First-principles data

## gaseous GeF(OH)2⁺, singlet, cation of: fluorodihydroxogermanium
ωB97X-D3(BJ) results
E_ZPE: 0.831 eV
lowest harmonic vibrational frequency: 213 1/cm
highest harmonic vibrational frequency: 3779 1/cm

## In in place of Li at the 180° domain wall on (11-20) in R3c LiNbO3, the Y wall, charge +2, defect at (0.25, 0.25, 0.25) of the non-polar parent's rhombohedral cell, one defect per 82 Å² of wall
LDA on r2SCAN+rVV10 geometries results
remark: not checked against measurements; uncorrected for its images' field, which can attract the wall
defect–wall interaction energy, with attraction counted as positive: 0.008 eV
magnitude of ΔE between the domains on either side of the wall: 0.003 eV

## Si-centred dangling bond with O₂Si back-bonds near the interface of SiO2 grown on Si(110), 1.4 Å into the amorphous SiO2 from interface 1, total charge 0, reaction: Si-H + H2O → Si-OH + H2
r²SCAN results
remark: one path at one site in one model; not checked against measurements
ΔE‡ (forward): 1.66 eV

## second intermediate in the aqueous cleavage of the Si-C bond of Si(CH2SiH3)2(OH)-CH2SiH3 (a cluster model of SiC or SiCO) by HF, 3 further explicit waters, etchant at 1 mol/L, dissociative path; at this point: with the bond broken and nothing in its place
ωB97M-V/SMD//B3LYP-D4 results
IAO net charge q(Si) of the central atom: 1.62 e
IAO partial charge of the leaving carbon atom: -0.88 e

## elementary step cyclo[C(CH3)(SiI3)CHCHCHCH]* → C5H4Me* + SiI3* on the silicon-terminated PtSi(011) surface (cell with b < a < c)
harmonic transition-state theory on r2SCAN+rVV10//rev-vdW-DF2 results
remark: the same calculation in rev-vdW-DF2 missed its lab check on barriers; a pose with a barely broken bond is lower
log10 of the reverse reaction rate per site in s⁻¹ at unit coverages and 300 °C: -6.8

## pristine W(110), reaction MoOF4 → MoF4* + O* at a full inhibitor layer of acetic acid (bound by AcOH → C2H3O2* + ½ H2; 7.4 per nm²), less one molecule per cell,, 1.48 nm² surface unit cell, gas-phase pressure of 10 Pa
transition-state theory on r2SCAN+rVV10 results
remark: not checked against measurements; the inhibitors move aside, over an unknown barrier; the product can fall back, so it assumes a further step that takes 1 s; with estimated vibrations
log10 of the net rate per site in s⁻¹ at 250 °C, ignoring competing reactions: 3.9
log10 of the net rate per site in s⁻¹ at 400 °C, ignoring competing reactions: 3.3
log10 of the net rate per site in s⁻¹ at 550 °C, ignoring competing reactions: 1.3

## reaction IrCp(CO)2(g) + 2 H2O(g) → Ir(s) + 3/4 CpH(g) + 3/4 CO2(g) + 5/2 CO(g) + 9/4 H2(g)
r2SCAN+rVV10//rev-vdW-DF2 results
remark: this method missed its lab check, putting depositions too far uphill
electronic energy of reaction: 2.87 eV
reaction free energy at 200 °C with each gas at 1 bar: 0.31 eV
reaction free energy at 300 °C with each gas at 1 bar: -0.11 eV
reaction free energy at 400 °C with each gas at 1 bar: -0.53 eV

## SiC [P6_3mc], quadruple Shockley SF, (4,4) in Zhdanov's notation, in the (0001) plane, polytype 4H (Ramsdell), Zhdanov stacking sequence running towards the Si face
HSE06 on r2SCAN geometries results
remark: not checked against measurements
fault energy per unit area: 7.2 mJ/m²

## single Cu atom on suspended single-layer 1T-ZrS2 with one V_S in the top face, transition state for permeation through the layer
r2SCAN+rVV10 results
remark: the spin state depends on the k-mesh
site-projected moment of Cu (Hirshfeld scheme): 0.00 μB
net spin magnetization: 1 μB

## ethylenediamine-assisted hydrolysis of the Si–N bond in the silicon nitride cluster model Si(NHSiH3)2F-NHSiH3 in aqueous solution, 3 added explicit waters, c(etchant) = 1 mol/L, along the associative path
ωB97M-V/SMD//B3LYP-D4 results
remark: this method missed its lab check; ωB97M-V's Si-N barriers are far below those from measured etch rates
gas-phase electronic contribution to the activation free energy at 25 °C: -30.9 kJ/mol
continuum solvation contribution to ΔG‡ at 25 °C: 7.9 kJ/mol
ZPE contribution to ΔG‡ at 25 °C: 9.1 kJ/mol
thermal enthalpy contribution to ΔG‡ at 25 °C: -1.0 kJ/mol
−TΔ‡S (25 °C): 58.1 kJ/mol

## bare RuAl(110), surface Ru atom (bonded to 6 Al and 4 Ru, and to S of the adsorbate; 0.1 Å above the adsorbate-free surface's top heavy atom; one of 2 alike) beside reacted COS (split into CO (on Ru) and S (on Al and Ru)), coverage 1.00 per nm²
PBEsol ΔSCF on r2SCAN+rVV10 geometries results
remark: its lab check passed, but had no case like this; other products may be lower
E_B(Ru 3d5/2) − E_B(substrate Ru 3d5/2): 0.30 eV

## H-covered InP(110) at a coverage of 4.1 H atoms/nm², starting from the clean surface, reaction 1/2 H2(g) → H(surface), simulation cell with a 1.47 nm² cross-section parallel to the surface
RPA@PBEsol//r2SCAN+rVV10 results
remark: r2SCAN+rVV10 missed its lab check on metals
coverage-averaged reaction energy, 0 → this coverage: -0.12 eV

## third intermediate in the aqueous cleavage of the B-N bond of B(OH)2-NHSiH3 (a cluster model of SiBN) by F⁻, 3 further explicit waters, etchant at 1 mol/L, associative path; at this point: adduct
B3LYP-D4/C-PCM results
length of the B–N bond to the leaving group: 1.703 Å
d(B–F) of the new bond: 1.455 Å
angle between the newly formed bond and the leaving-group bond: 101 deg

## gas-phase reaction SiCp(NMe2)3 → SiCp(NMe2)2 + NMe2
a collision-limit estimate on ωB97M(2)//PBE0-D3(BJ) results
remark: not checked against measurements
log10 of the upper limit to the high-pressure-limit rate constant (s⁻¹) at 200 °C: -24.3
log10 of the upper limit to the high-pressure-limit rate constant (s⁻¹) at 300 °C: -16.4
log10 of the upper limit to the high-pressure-limit rate constant (s⁻¹) at 400 °C: -10.9

## α-cristobalite SiO2(101) slab terminated by 4.9 single Si–OH groups per nm² of surface, etch step (*O)Si(OH)3 + HCOOH(g) → *OH + Si(OCHO)(OH)3(g) (HCOOH breaking the last Si-O back bond; once the site has reacted with 2 H2O), computational cell spanning 1.63 nm² in the surface plane
HSE06-D3(BJ)//r2SCAN+rVV10 with a ωB97M-V cluster correction results
remark: not checked against measurements
reactant adsorption energy (negative if bound): -0.85 eV
ΔE (separated reactants → separated products): 0.89 eV
final-state energy relative to the separated reactants (products still adsorbed): -0.33 eV
E_des of the gaseous product: 1.22 eV

## W-substituted orthorhombic Pca2_1 HfO2 (W on 12.5% of cation sites) compensated by vacancies on 6.25% of cation sites, zero external stress, single Hf26W4O64 SQS cell, concerted ferroelectric switching via tetragonal geometry
r²SCAN results
remark: not checked against measurements; the tetragonal structure is distorted
ferroelectric switching barrier: 94.2 meV per formula unit
energy difference between the reversed and initial states at fixed dopant positions: 54.8 meV per formula unit
half of the polarisation reversal 2P_s along the c-axis: 47.4 μC/cm2